With r2SCAN, we obtain for Te1 Ti5 (Cmmm) a density of states within about 0.4 eV of the Fermi level of 1.146 states/eV per atom.